Computed values

formula & space group & system & theory & remark & result \\
\hline
monoclinic hafnium(IV) oxide & P21/c, #14 & complex of substitutional Ti on the Hf site and a Li interstitial defect (Ti_Hf–Li_i), spin magnetic moments of 0 and 1 μB in charge states +1 and 0, respectively & DD-r²SCAN & such values missed their lab check & PL FWHM (0 K, electron capture, initial charge +1) 0.57 eV \\
zinc-blende Si0.5Ge0.5 & - & substitutional Ag on the Si site (Ag_Si), an ordered alloy, charge +1, spin 1, about Cs symmetry, nucleus: Ge with 3 Si at 2.37 to 2.40 Å and 1 Ag at 2.53 Å, 4.16 Å from the atom with the most spin, mean of 2 alike & r²SCAN on HSE06 geometries & the isotropic part lacks core polarization & isotropic ⁷³Ge hyperfine constant -16.1 MHz; anisotropic ⁷³Ge hyperfine coupling constant b (A∥ = a + 2b) -6.37 MHz \\
amorphous indium-zinc oxide (1:5 In:Zn) & - & O atom (neighbours Zn at 1.92 Å (which has 4 O), Zn at 1.93 Å (4 O), Zn at 1.98 Å (4 O), Zn at 2.11 Å (5 O)), quenched structure 6, no defects, broadening of 1 eV, energy axis shifted so the ZnO peak matches experiment & r²SCAN with half a core hole & not checked against measurements; a learned potential made the glass & oxygen K-edge photoabsorption cross section at peak 1 of 4 0.89 Mb; peak absorption cross section at the oxygen K edge (2nd peak out of 4) 0.98 Mb; photoabsorption cross-section σ at the 3rd of 4 O K-edge peaks 0.81 Mb; σ_peak (O K-edge, peak 4 of 4) 0.45 Mb \\
the gas-phase protolysis HfI4 + HBr → HfBrI3 + HI & - & - & ωB97X-D3(BJ) & - & Hf–I interatomic distance for the bond that reacts in the first reactant 2.64 Å; Hf-I Mayer BO (reacting bond, reactant 1) 1.26; atomic charge of Hf in the first reactant from Hirshfeld population analysis 0.39 e; second reactant's reacting H–Br bond length 1.42 Å; Mayer bond order of the reacting H-Br bond in the second reactant 0.99 \\
Al3Ta (tantalum trialuminide) & I4/mmm, #139 & added Ta atom, on the Al sublattice, displacing the host Al, D0_22 type & r2SCAN meta-GGA & a host atom left its site as it relaxed & ΔV_rel, 256-site supercell 25.2 Å3; d_min(defect–Ta) 2.78 Å \\
amorphous gallium-zinc oxide (2:1 Ga:Zn) & - & Ga atom (bonded to 4 O at 1.83 to 1.88 Å) (the higher in coupling of 2 such), non-defective cell, melt-quench realization 8 & LAK on r²SCAN geometries & such values missed their lab check; a learned potential made the glass & ⁷¹Ga QCC (C_Q) 14.9 MHz \\
GaN(0001) with OH (θ = 0.75) and H2O (θ = 0.25) coadsorbed on separate surface Ga atoms & - & etch step *Ga + *OH + HF(g) + HF(g) → *Ga-F + HF(g) + H2O(g) (HF turning OH into H2O, with a second HF as the proton's relay), 1.05 nm² surface cell & rev-vdW-DF2//r²SCAN+rVV10 & not checked against measurements; a higher saddle may lie on the way; the polar slab has an unscreened field; the saddle covers only a later part of the step; the saddle may be that of another motion; the surface is metastable, as it has a lower form & Ea from an intermediate 0.46 eV; ETS relative to the separated reactants -1.02 eV; max_(i<j) (Ej − Ei) along the reaction path, including desorption 1.22 eV \\
zinc substituting for hafnium near the interface of amorphous HfO2 on amorphous InGaZn4O7 & - & 1.0 Å from interface 2 in a-HfO2, coordinated by 7 O & HSE06 hybrid DFT & one site in one model; includes a wider rearrangement of the stack; involves a charge at which the stack's own anions bond to each other; not converged with the cell's size; this method missed its lab check; includes rebonding & offset ΔQ of the potential energy minima in the configuration coordinate diagram, +2/0 28.8 amu^½ Å \\